First-principles data

Crystal; Symmetry; Functional; Formation energy [eV per atom]
Cs₄HfTe₄; P4̄3m; PBE; -1.03